compound & symmetry & case & functional & theoretical band gap [eV] \\
\hline
Ga$_{3}$B$_{2}$NP$_{4}$(11$\bar{2}$0) slab & R3m, rhombohedral & 5.2 Å film & HSE06 & 0.55 \\
In$_{3}$SeF$_{7}$ & P3m1, trigonal & - & B3LYP & 3.90 \\
BaRa$_{2}$Al$_{3}$Si$_{3}$H$_{3}$ & R3, rhombohedral & - & SCAN0 & 2.00 \\
CaNiSiGe2 & I4mm & - & r2SCAN & 0.00 \\